First-principles data

[HSE06] trigonal NaBaLaBr6 [P3] (remark: doubtful): orientationally averaged effective hole mass (harmonic average) = 0.879 m0
[BEEF-vdW] trigonal NaGaSe2 [P-3m1]: orientationally averaged effective hole mass (harmonic average) = 0.489 m0, Hill shear modulus = 18.54 GPa, E_Hill = 48.56 GPa, C11 = 81.88 GPa, C12 = 37.19 GPa
[TASK] InGeS3 [C2/m] (remark: doubtful): orientationally averaged effective hole mass (harmonic average) = 0.933 m0
[r2SCAN] monoclinic Al6P3SbAs2 [Cm]: orientationally averaged effective hole mass (harmonic average) = 0.357 m0